r²SCAN+rVV10 predicts that Pca2₁ ZrO₂ with 6.25% Lu on cation sites, compensated by vacancies on 1.56% of O sites ((001) thin film, in-plane biaxial strain 0%, one Zr₃₀Lu₂O₆₃ quasirandom supercell, homogeneous ferroelectric switching with the path passing through the tetragonal polymorph) (remark: not checked against measurements) has a ΔEsw (switching barrier) of 31.6 meV per formula unit, an E_reversed − E_initial (dopants fixed in place) of 8.9 meV per formula unit and a Psp (half the switching charge along c) of 48.9 μC/cm². HSE06 predicts that the hafnium–vacancy complex (Hf_Al–V_Al) in alpha-alumina (No. 167) (charge -3, spin 1/2, about C1 symmetry, nucleus: O with 3 Al at 1.84 to 1.91 Å and 1 Hf at 2.11 Å, 2.11 Å from the atom with the most spin) has a smallest-magnitude principal value of the ¹⁷O hyperfine tensor of 7.42 MHz, a ¹⁷O principal hyperfine coupling constant (middle by magnitude) of 8.56 MHz, a principal component of A(¹⁷O) with the largest absolute value of -9.09 MHz and a core spin-polarisation contribution to A_iso(¹⁷O) of 2.88 MHz. RPBE//rev-vdW-DF2 gives the reaction Ru(C6H6)(chd)* → Ru(chd)* + C6H6* on Ru(10-15) precovered with 5.9 CO per nm² (1.69 nm² cell, chd: 1,3-cyclohexadiene) (remark: an adsorbate's ring lies on the surface, and has nearly left its metal; the barrier may be too high, as the path starts above the reactants' lowest state) an activation barrier relative to the adsorbed reactant of 0.57 eV. binary-encounter-Bethe (BEB) theory on G0W0 levels//ωB97X-D3(BJ) predicts that gaseous ZnEt(tBu) (name: (tert-butyl)(ethyl)zinc) (remark: not checked against measurements) has an electron collisional ionisation rate coefficient in a Maxwellian plasma with kT_e = 2 eV of 6.2e-16 m³/s, an electron collisional ionisation rate coefficient in a Maxwellian plasma with kT_e = 3 eV of 4.6e-15 m³/s, an electron collisional ionisation rate coefficient in a Maxwellian plasma with kT_e = 5 eV of 2.9e-14 m³/s and an electron collisional ionisation rate coefficient in a Maxwellian plasma with kT_e = 10 eV of 1.5e-13 m³/s.